{"formula": "Ag-Zn-Al compound Ag12Zn3Al", "sg": "P4/mmm", "xc": "r²SCAN", "ρλ along the worst axis [×10⁻¹⁶ Ω m²]": 11.3}
{"formula": "Lu-Ti-Ga compound LuTi2Ga4", "sg": "I4/mmm", "xc": "r²SCAN", "ρλ along the worst axis [×10⁻¹⁶ Ω m²]": 21.9}
{"formula": "Ti5Rh4Cu", "sg": "P4/mmm", "xc": "r²SCAN", "ρλ along the worst axis [×10⁻¹⁶ Ω m²]": 39.3}
{"formula": "Rh-Ir-Zn compound Rh2IrZn", "sg": "P4/mmm", "xc": "r²SCAN", "ρλ along the worst axis [×10⁻¹⁶ Ω m²]": 9.56}
{"formula": "Ru-Pt-Ga compound Ru2PtGa4", "sg": "I4/mmm", "xc": "r²SCAN", "ρλ along the worst axis [×10⁻¹⁶ Ω m²]": 15.9}
{"formula": "V4W3Cr2", "sg": "C2/m", "xc": "r²SCAN", "ρλ along the worst axis [×10⁻¹⁶ Ω m²]": 8.67}
{"formula": "TiW4Cr", "sg": "C2/m", "xc": "r²SCAN", "ρλ along the worst axis [×10⁻¹⁶ Ω m²]": 11.9}
{"formula": "Ca-Pd-Ga compound CaPdGa11", "sg": "C2/m", "xc": "r²SCAN", "ρλ along the worst axis [×10⁻¹⁶ Ω m²]": 15.8}
{"formula": "yttrium rhodium platinum silicide YRhPtSi2", "sg": "P4/nmm", "xc": "r²SCAN", "ρλ along the worst axis [×10⁻¹⁶ Ω m²]": 61.1}
{"formula": "Sr2Zn4InSi3", "sg": "P-4m2", "xc": "r²SCAN", "ρλ along the worst axis [×10⁻¹⁶ Ω m²]": 161}
{"formula": "Y-Rh-In compound Y5Rh4In", "sg": "P4/mmm", "xc": "r²SCAN", "ρλ along the worst axis [×10⁻¹⁶ Ω m²]": 19.7}
{"formula": "Zr6Fe2Pd", "sg": "Immm", "xc": "r²SCAN", "ρλ along the worst axis [×10⁻¹⁶ Ω m²]": 29.1, "spin polarization of the current [%]": 10}
{"formula": "thallium calcium cerium selenide Tl3Ca2CeSe6", "sg": "C2/m", "xc": "r²SCAN+rVV10", "ρλ along the worst axis [×10⁻¹⁶ Ω m²]": 54.4}
{"formula": "BaCuSn2", "sg": "Cmcm", "xc": "r²SCAN", "ρλ along the worst axis [×10⁻¹⁶ Ω m²]": 105}
{"formula": "Mg-Co-Al compound MgCo5Al4", "sg": "P4/mmm", "xc": "r²SCAN", "ρλ along the worst axis [×10⁻¹⁶ Ω m²]": 31.0}
{"formula": "BGe3Nb5", "sg": "P63/mcm", "xc": "r²SCAN", "ρλ along the worst axis [×10⁻¹⁶ Ω m²]": 17.9}
{"formula": "Mg-Au-Zn compound Mg4Au2Zn", "sg": "R-3m", "xc": "r²SCAN", "ρλ along the worst axis [×10⁻¹⁶ Ω m²]": 15.0}
{"formula": "Mn2FeRh9", "sg": "P4/mmm", "xc": "r²SCAN", "ρλ along the worst axis [×10⁻¹⁶ Ω m²]": 13.9}
{"formula": "palladium titanium silicide Pd2TiSi", "sg": "Cmcm", "xc": "r²SCAN", "ρλ along the worst axis [×10⁻¹⁶ Ω m²]": 17.5}
{"formula": "GeP3 (germanium triphosphide)", "sg": "Pmm2", "xc": "r²SCAN", "ρλ along the worst axis [×10⁻¹⁶ Ω m²]": 32.7}
{"formula": "Ca-In-Sn compound Ca2InSn2", "sg": "P4/mbm", "xc": "r²SCAN", "ρλ along the worst axis [×10⁻¹⁶ Ω m²]": 26.1}
{"formula": "strontium rhodium phosphide Sr3Rh7P2", "sg": "R-3m", "xc": "r²SCAN", "ρλ along the worst axis [×10⁻¹⁶ Ω m²]": 20.5}
{"formula": "Zr-Fe-Ni compound Zr2Fe3Ni", "sg": "P63/mmc", "xc": "r²SCAN", "ρλ along the worst axis [×10⁻¹⁶ Ω m²]": 47.1}
{"formula": "PdAu3Sn4", "sg": "P2/c", "xc": "r²SCAN", "ρλ along the worst axis [×10⁻¹⁶ Ω m²]": 15.0}